First-principles data

compound, space group, system, method, remark, ΔE_f [eV]
Mg2Au4AgAl, R-3m, "neutral Mg vacancy, 32-atom cell, from the pure elements", PET-OMAD-S (machine-learned potential), -, 1.60
Hf₃Pt₂PdZnIn₂, "Cm, No. 8", "neutral Pd-on-Hf antisite (6-fold site), 27-atom supercell, elemental reference states", vdW-DF2, doubtful: it includes the strain energy of another functional's geometry, 0.69
U4Re7Si6, Im-3m, "neutral Si vacancy, 34-atom cell, from the pure elements", r²SCAN+D3(BJ), -, 4.06
rubidium potassium iridium hydride RbK₂IrH₆, "Fm3̄m, No. 225", "neutral H vacancy, 30-atom supercell, elemental reference states", r2SCAN, -, 1.51
manganese nickel germanide Mn₂Ni₅Ge, "Pbam, No. 55", "neutral Ni-on-Ge antisite, 32-atom supercell, elemental reference states", PET-OMat-S (machine-learned potential), -, 0.52
Tl₂PtCl₅Br, "I4mm, No. 107", "neutral Br vacancy, 36-atom supercell, elemental reference states", r2SCAN, -, 1.52
scandium nickel phosphide ScNi₆P₄, "P6̄m2, No. 187", "neutral interstitial H atom, 33-atom supercell, elemental reference states", PBEsol, -, 1.08
Sc₂Se₃ (scandium sesquiselenide), "C2/c, No. 15", "neutral native Se interstitial, Se-rich limit, 30-atom supercell", r²SCAN+rVV10, doubtful: it includes the strain energy of another functional's geometry, 1.25
titanium tin sulfide TiSnS₄, "P222₁, No. 17", "neutral S-on-Sn antisite, 24-atom supercell, elemental reference states", PBEsol, -, 1.65
Cd₄ZnSeTe₄, "Cm, No. 8", "neutral Cd vacancy (site 3 of 4), 30-atom supercell, elemental reference states", MACE-MPA-0 (machine-learned potential), -, 1.47
Mg3AuN, Pm-3m, "neutral Au-on-Mg antisite, 40-atom cell, from the pure elements", MS-B86bl, doubtful: it includes the strain energy of another functional's geometry, 1.40
Sc-Ag-Cu-Zn compound Sc₄AgCu₂Zn, "R3̄m, No. 166", "neutral Zn-on-Ag antisite, 32-atom supercell, elemental reference states", r2SCAN, -, -0.32